HSE06 hybrid DFT gives an O vacancy with added NH near the interface of amorphous SiO2 on amorphous InGaZnO4 (z = 1.3 Å into amorphous InGaZnO4, with z = 0 at interface 1) (remark: one site in one model; a metastable level; the glass itself may hold the carrier; includes a wider rearrangement of the stack; this method missed its lab check) a transition level above valence band of amorphous InGaZnO4 (+1/0) of 0.91 eV. HSE06 hybrid DFT gives an O vacancy with added N near the interface of amorphous Al2O3 on amorphous InGaZnO4 (2.0 Å into the amorphous Al2O3 from interface 2) (remark: one site in one model; one charge is only metastable; the glass itself may hold the carrier; this method missed its lab check) a transition level above valence band of amorphous InGaZnO4 (0/-1) of 2.67 eV.